Simulation summary

Formula  System  Method  Principal ¹³C hyperfine coupling constant of smallest magnitude [MHz]  Principal ¹³C hyperfine coupling constant of intermediate magnitude [MHz]  Largest-magnitude principal value of the ¹³C hyperfine tensor [MHz]  Core spin-polarisation contribution to the ¹³C Fermi contact term [MHz]
4H-carborundum  Cu incorporated on the Si sublattice, 4H polytype, charge 0, spin 3/2, on the hexagonal site of Si, about C3v symmetry, nucleus: C with 3 Si at 1.86 Å and 1 Cu at 2.02 Å, 2.02 Å from the atom with the most spin  HSE06  11.4  11.4  45.7  -14.5